An In atom (with a share of the trapped electrons; neighbours O at 2.07, 2.10, 2.11 and 2.21 Å; nearest metal Ga at 2.61 Å; 4.79 Å from the defect) at interstitial H (charge -1; as a hydroxyl; nearest metals Ga at 2.5 Å, Ga at 2.6 Å, In at 2.8 Å, Ga at 2.8 Å and Ga at 3.6 Å) in amorphous mixed oxide of indium, gallium and zinc in the atomic proportions 1:4:1 was studied in r2SCAN meta-GGA (remark: a learned potential made the glass; metals trap two of the electrons, and in HSE06 such forms are almost never as stable as charge +1), where its defect-induced increase in the s-electron population of the atom's sphere equals 0.05.